Computed values

CaTi2O4-type MgAl2O4, C_O center (next to 3 Al), 2.5% C doping by BLYP => calculated occupied-unoccupied gap 0.885 eV
Sb2SeTe2 (P-1), neutral Te vacancy (site 1 of 3), 30-atom cell by BLYP+D3(BJ) => calculated occupied-unoccupied gap 0.200 eV